Crystal, Space group, Case, Functional, Remark, Result
CaNi2Cu4 (101) surface, I4/mmm, t_film = 7.6 Å, GGA-PBEsol, -, E_surf 1.81 J m-2
Ba3VO6, Cmc21, "Cs_Ba center (7-fold site), x_Cs = 16.7%", LDA+U, -, max. atomic spin moment m_s 0.898 μB
Sc2InN (001) surface, Cmcm, t_film = 11.2 Å, r²SCAN+D3(BJ)-ATM, -, calculated electronic band gap 0.00 eV
RhAlCl6, -, "Pt_Rh center in a sheet, 1/4 substitution", HSE, -, CBM depth below vacuum 4.93 eV
BaCu6As2, P4/mmm, "P substituting for As, 1 in 8", GGA-PBEsol, -, "near-Fermi-level density of states (DOS, window half-width ≈ 0.4 eV) 0.300 states/eV per atom"
Ga7PAs6, Cm, "V_As (q = 0) center (site 4 of 6), 28-site supercell", r²SCAN, -, mean radial shift ⟨Δr⟩ of the defect's first neighbours (negative if inward) -0.204 Å; largest host-atom relaxation distance 0.604 Å
BaMgF4, -, "thin film exposing the (010) face, thickness ~7 Å, Cl replacing the outermost F atoms", LDA, -, VBM depth below vacuum 6.26 eV
Pd6Ag2B, Fm-3m, -, vdW-DF3-opt2, doubtful, "near-Fermi-level density of states (DOS, window half-width ≈ 0.4 eV) 0.529 states/eV per atom"
Y3ScAg2, P4/mmm, "(101) surface, 10.2 Å film", LDA, -, work function 2.94 eV
TaMoS2Se2, Pmc21, "nanosheet, 2-layer slab", r²SCAN+rVV10, -, "near-Fermi-level density of states (DOS, window half-width ≈ 0.2 eV) 0.459 states/eV per atom"
CaY2Te3 (010) surface, Immm, t_film = 6.1 Å, GGA-PBEsol, -, work function 3.20 eV
AgCuAsO4, I-4, "Cu_Ag (q = 0) center, 28-site supercell", GGA-PBEsol, "doubtful: the moment doesn't fit the electron count, so bands are partly filled on this k-mesh", calculated electronic gap between occupied and empty levels 0.000 eV
Ti8In (001) surface, I4/mmm, t_film = 7.8 Å, r²SCAN+rVV10, -, "near-Fermi-level density of states (DOS, window half-width ≈ 0.2 eV) 1.267 states/eV per atom"
MoNi2, -, "thin film exposing the (001) face, thickness ~11 Å, Pt replacing the outermost Ni atoms", GGA-PBEsol, -, work function 4.81 eV
Cd3SSeTe, P63mc, -, HSE, -, calculated electronic band gap 0.92 eV
Rh3CoGa4, P4/mmm, "(110) surface, 4.2 Å film", HSE, "doubtful: the k-mesh, or the interpolation on it, may be too coarse", work function 4.74 eV
Fe3SnC, Pm-3m, "In_Sn center, 1/8 substitution", SCAN+rVV10, -, near-E_F spin polarization -34.74 %; max. atomic spin moment m_s 1.906 μB
B20 RuSi, -, "Se_Ru center, 1/16 substitution", GGA-PBEsol, "doubtful: the moment doesn't fit the electron count, so bands are partly filled on this k-mesh", calculated electronic gap between occupied and empty levels 0.000 eV
Sc2Au3Ag, P4mm, "(110) surface, 9.9 Å film", GGA-PBEsol, -, work function 4.23 eV
Zr4ZnN3, P63/mmc, -, r²SCAN, -, lattice constant a 3.259 Å; lattice parameter c 24.58 Å
CuCo2As2O8 (001) surface, P-1, t_film = 6.2 Å, GGA-PBEsol, -, max. atomic spin moment m_s 2.540 μB
Y6Ag4AlGa, I4/mmm, -, r²SCAN, -, calculated density 6.220 g/cc; mean nearest-neighbour distance 3.122 Å; lattice constant a 5.098 Å; lattice parameter c 21.81 Å; average distance between Al and its 8 nearest neighbours 3.117 Å; average distance between Ga and its 8 nearest neighbours 3.117 Å
RuIr6Ni, P4/mmm, -, optPBE-vdW, -, "near-Fermi-level density of states (DOS, window half-width ≈ 0.4 eV) 1.067 states/eV per atom"
Hf4Zr4CN, C2/m, -, r²SCAN, -, volume 18.9 Å³/atom